Simulation summary

Q: What does rev-vdW-DF2 give for an ordered monolayer of the carboxylic acid C12H22O2 (R-COOH → RCOO* + ½ H2, R = undec-10-enyl) on clean rhodium (111) surface (2-molecule cell, 4.6 molecules/nm²)?
A: The number of gauche torsions along the tails, N_g is 0 per cell, the average number of bonds between adsorbate and surface, N_b is 2 per molecule and the average adsorbate–substrate bond length d(O–Rh) is 2.08 Å.

Task: estimate the rev-vdW-DF2 result for an ordered monolayer of the carboxylic acid C9H18O2 (R-COOH → RCOO* + H*, R = octyl, H* on a surface anion) on bare MgO(100) (3.79 molecules per nm², 1 per cell).
Answer: number of gauche torsions along the tails, N_g 0 per cell, average number of bonds between adsorbate and surface, N_b 2 per molecule and average adsorbate–substrate bond length d(O–Mg) 2.06 Å

Task: estimate the rev-vdW-DF2 result for an ordered monolayer of the sulfonic acid C12H26O3S (R-SO3H → RSO3* + ½ H2, R = dodecyl) on bare Ir(111) (4.49 molecules per nm², 2 per cell).
Answer: number of gauche torsions along the tails, N_g 0 per cell, average number of bonds between adsorbate and surface, N_b 2.5 per molecule and average adsorbate–substrate bond length d(O–Ir) 2.23 Å

Q: What does rev-vdW-DF2 give for an ordered monolayer of the alcohol C10H5F17O (R-OH → RO* + H*, R = 1H,1H,2H,2H-perfluorodecyl, H* on a surface anion) on pristine (101) face of TiO2 in the anatase structure (2-molecule cell, 3.45 molecules/nm²) (remark: protons moved, so the layer isn't quite the equation's product)?
A: The number of gauche torsions along the tails, N_g is 0 per cell, the average number of bonds between adsorbate and surface, N_b is 1 per molecule and the average adsorbate–substrate bond length d(O–Ti) is 2.26 Å.

Q: What does rev-vdW-DF2 give for an ordered monolayer of the phosphonic acid C11H23O3P (R-PO(OH)2 → RPO3H* + H*, R = undec-10-enyl, H* on a surface anion) on clean rutile SnO2(110) (2-molecule cell, 3.11 molecules/nm²) (remark: sensitive to the slab's thickness; a proton has passed between the heads, so the equation gives their average form)?
A: The number of gauche torsions along the tails, N_g is 0 per cell, the average number of bonds between adsorbate and surface, N_b is 1.5 per molecule and the average adsorbate–substrate bond length d(O–Sn) is 2.10 Å.